Computed values

Q: What does r2SCAN give for the tetragonal polymorph of HfO2 (P42/nmc) with titanium replacing 6.25% of the host cations (on a (111) polar-phase template at -1% epitaxial strain, in its own energetically favored orientation, one Hf30Ti2O64 quasirandom configuration) (remark: the same calculation in r2SCAN+rVV10 missed its lab check; the tetragonal cell is distorted, and is tetragonal only on average; linear only in small fields)?
A: The average clamped static dielectric constant is 35.5, the static κ normal to the film at fixed strain, fourfold axis about 55° off the film normal is 30.9, the minimum principal static dielectric constant (clamped, constant strain) is 18.2, the intermediate principal static dielectric constant at constant strain is 36.5 and the largest principal static dielectric constant at fixed strain is 51.7.

Q: What does HSE06 give for the polar o-phase of HfO2 (Pca2₁) (at zero stress)?
A: The average clamped static dielectric constant is 20.8, the εa at fixed strain (static, long axis) is 18.4, the κ along b (static, fixed strain) is 22.6 and the static dielectric constant along the polar c axis at fixed strain is 21.3.

Task: estimate the LDA result for Ti-doped polar orthorhombic ZrO2 (Pca2₁) with Ti on 12.5% of cation sites ((111) thin film under -2% biaxial strain, one quasirandom Zr28Ti4O64 supercell) (remark: not checked against measurements).
Answer: average clamped static dielectric constant 26.2, out-of-plane static dielectric constant at fixed strain 27.8, mean optical dielectric constant 5.79, εa at fixed strain (static, long axis) 22.7, κ along b (static, fixed strain) 28.1 and static dielectric constant along the polar c axis at fixed strain 27.7

Q: What does r2SCAN+rVV10 give for tetragonal (P42/nmc) Hf0.5Zr0.5O2 with Si on 6.25% of the cation sites (clamped to the polar phase's (001) plane at 0% biaxial strain, in its own lowest orientation, one quasi-random Hf15Zr15Si2O64 cell) (remark: this method missed its lab check; the tetragonal cell is distorted, and is tetragonal only on average; linear only in small fields)?
A: The average clamped static dielectric constant is 30.6, the out-of-plane static dielectric constant (constant strain, c axis in plane) is 34.8, the minimum principal static dielectric constant (clamped, constant strain) is 19.0, the intermediate principal static dielectric constant at constant strain is 31.1 and the largest principal static dielectric constant at fixed strain is 41.8.

Task: estimate the PBEsol result for P42/nmc-phase Hf0.5Zr0.5O2 whose cation sites are 12.5% Gd and whose O sites are 3.12% vacant, the vacancies compensating the dopant (on a (111) polar-phase template at +2% epitaxial strain, in its own energetically favored orientation, one Hf14Zr14Gd4O62 quasirandom configuration) (remark: the same calculation in r2SCAN+rVV10 missed its lab check; the tetragonal cell is distorted, and is tetragonal only on average; linear only in small fields).
Answer: average clamped static dielectric constant 43.2, static κ normal to the film at fixed strain, fourfold axis about 55° off the film normal 28.9, minimum principal static dielectric constant (clamped, constant strain) 27.1, intermediate principal static dielectric constant at constant strain 30.8 and largest principal static dielectric constant at fixed strain 71.8

Task: estimate the LDA result for polar orthorhombic (Pca21) HfO2 with Zr on 75% of the cation sites, with the dopants filling adjacent cation planes in turn, normal to the polar phase's a axis (stress-free, Zr24Hf8O64 cell).
Answer: average clamped static dielectric constant 23.6, εa at fixed strain (static, long axis) 20.7, κ along b (static, fixed strain) 25.9 and static dielectric constant along the polar c axis at fixed strain 24.2

Task: estimate the r2SCAN result for P42/nmc-phase Hf0.5Zr0.5O2 whose cation sites are 18.8% Y and whose O sites are 4.69% vacant, the vacancies compensating the dopant (no applied stress, one SQS realization with cell contents Hf13Zr13Y6O61) (remark: the same calculation in r2SCAN+rVV10 missed its lab check; the tetragonal cell is distorted, and is tetragonal only on average; nearer to cubic than to tetragonal).
Answer: average clamped static dielectric constant 30.7, minimum principal static dielectric constant (clamped, constant strain) 27.0, intermediate principal static dielectric constant at constant strain 27.4 and largest principal static dielectric constant at fixed strain 37.6

Q: What does HSE06 give for beryllium-doped HfO2, monoclinic P21/c polymorph, 9.38% cation-site substitution, 4.69% of O sites vacant as compensation (no applied stress, one SQS realization with cell contents Hf29Be3O61)?
A: The average clamped static dielectric constant is 15.6, the minimum principal static dielectric constant (clamped, constant strain) is 13.9, the intermediate principal static dielectric constant at constant strain is 16.1 and the largest principal static dielectric constant at fixed strain is 16.9.